According to PBEsol, the band of the Si-O stretch of OH bonded to Hf and Si (mixed with the motion of the slab's own bonds; one mode per cell) at the reacting site before the step O-HfCl3* + NH3 → O-HfCl2(NH2)* + HCl (earlier: HfCl4 binds at O-H and loses Cl as HCl) on α-cristobalite SiO2(101) with 4.9 single silanols per nm² (1.6 nm² cell) has a d<sub>avg</sub> of the bonds involved in the stretching mode of 1.685 angstrom.

According to rev-vdW-DF2, the band of the symmetric B-H stretch of BH2 bonded to Si (one mode per cell) at the reacting site after the step BH3(g) → BH2* + H* (at two bonded surface atoms (bare Si and bare Si)) on H-terminated Si(110) (apart from the reaction site) (1.3 nm² cell) (remark: the product may have lower forms) has a d<sub>avg</sub> of the bonds involved in the stretching mode of 1.202 angstrom.

According to PBEsol, the band of the antisymmetric N-H stretch of hydrogen-bonded NH2 bonded to Si (one mode per cell) at the reacting site before the step N-MoCl4* + NH3 → N-MoCl3(NH2)* + HCl (earlier: MoCl5 binds at N-H and loses Cl as HCl; one surface proton had also moved) on β-Si<sub>3</sub>N<sub>4</sub>(0001) with NH<sub>2</sub> and NH coverages of 6.0 and 6.0 nm⁻² (1.5 nm² cell) has a d<sub>avg</sub> of the bonds involved in the stretching mode of 1.028 angstrom.

According to PBEsol, the band of the O-H stretch of OH bonded to two Al (one mode per cell) at the reacting site after the step O-H* + MoOCl4 → O-MoOCl3* + HCl on hydroxyl-covered (0001) face of alpha-Al<sub>2</sub>O<sub>3</sub> with 15.3 bridged OH groups/nm² (1.4 nm² cell) (remark: the product may have lower forms) has a d<sub>avg</sub> of the bonds involved in the stretching mode of 0.970 angstrom.